Computed values

crystal & symmetry & functional & result \\
\hline
Ga4PtY & No. 63 & DFT-r2SCAN & bare Drude plasma energy 4.84 eV; minimum unscreened plasma energy over polarizations 3.86 eV; lowest bulk plasmon energy 14.69 eV; negative of the ratio of the real to the imaginary part of the permittivity at 633 nm 0.11; total solar absorptance of an opaque surface 36 %; T_lum (film thickness 10 nm) 16 % \\
ThFe2Ge2 & I4/mmm & DFT-r2SCAN & bare Drude plasma energy 2.21 eV; lowest bulk plasmon energy 16.28 eV; total solar absorptance of an opaque surface 48 %; T_lum (film thickness 10 nm) 26 %; mean interband ε″ (800–2500 nm) 32 \\
In2RhY5 & No. 55 & DFT-r2SCAN & bare Drude plasma energy 1.97 eV; minimum unscreened plasma energy over polarizations 1.83 eV; lowest bulk plasmon energy 12.20 eV; negative of the ratio of the real to the imaginary part of the permittivity at 633 nm 0.22; total solar absorptance of an opaque surface 46 %; T_lum (film thickness 10 nm) 34 % \\
GaRh5Ca2Si2 & No. 127 & DFT-r2SCAN & bare Drude plasma energy 2.92 eV; minimum unscreened plasma energy over polarizations 2.56 eV; lowest bulk plasmon energy 13.11 eV; total solar absorptance of an opaque surface 47 %; T_lum (film thickness 10 nm) 28 %; width of the hyperbolic frequency range 0.00 eV \\
PdIrNb2 & No. 123 & DFT-r2SCAN & bare Drude plasma energy 6.50 eV; minimum unscreened plasma energy over polarizations 5.44 eV; lowest bulk plasmon energy 12.70 eV; negative of the ratio of the real to the imaginary part of the permittivity at 633 nm 0.20; total solar absorptance of an opaque surface 36 %; T_lum (film thickness 10 nm) 16 % \\
Zn2Au5Ag5 & No. 12 & DFT-r2SCAN & bare Drude plasma energy 7.26 eV; minimum unscreened plasma energy over polarizations 7.05 eV; negative of the ratio of the real to the imaginary part of the permittivity at 633 nm 4.6; total solar absorptance of an opaque surface 15 %; T_lum (film thickness 10 nm) 51 %; width of the hyperbolic frequency range 0.00 eV \\
Y3CaSr3Se8 & No. 166 & r2SCAN+rVV10 & bare Drude plasma energy 2.42 eV; minimum unscreened plasma energy over polarizations 2.33 eV; lowest bulk plasmon energy 0.97 eV; width of the transparent region above the plasmon frequency 0.14 eV; total solar absorptance of an opaque surface 79 %; T_lum (film thickness 10 nm) 91 % \\
L12 Ni3Mn & - & DFT-r2SCAN & bare Drude plasma energy 5.89 eV; lowest bulk plasmon energy 7.74 eV; total solar absorptance of an opaque surface 38 %; T_lum (film thickness 10 nm) 13 %; mean interband ε″ (800–2500 nm) 27 \\
Pt2ZrIn & Fm-3m & DFT-r2SCAN & bare Drude plasma energy 5.82 eV; lowest bulk plasmon energy 12.61 eV; total solar absorptance of an opaque surface 39 %; T_lum (film thickness 10 nm) 44 %; mean interband ε″ (800–2500 nm) 33 \\
HfPt2Zn & Fm-3m & DFT-r2SCAN & bare Drude plasma energy 6.58 eV; lowest bulk plasmon energy 13.66 eV; negative of the ratio of the real to the imaginary part of the permittivity at 633 nm 2.0; total solar absorptance of an opaque surface 31 %; T_lum (film thickness 10 nm) 61 %; mean interband ε″ (800–2500 nm) 42 \\
La3CaBa4Te8 & No. 166 & r2SCAN+rVV10 & bare Drude plasma energy 3.18 eV; lowest bulk plasmon energy 1.24 eV; width of the transparent region above the plasmon frequency 0.00 eV; total solar absorptance of an opaque surface 72 %; T_lum (film thickness 10 nm) 89 %; width of the hyperbolic frequency range 0.00 eV \\
Ga9In2Zn & No. 123 & DFT-r2SCAN & bare Drude plasma energy 8.51 eV; minimum unscreened plasma energy over polarizations 5.85 eV; lowest bulk plasmon energy 13.03 eV; negative of the ratio of the real to the imaginary part of the permittivity at 633 nm 1.6; total solar absorptance of an opaque surface 12 %; T_lum (film thickness 10 nm) 10 % \\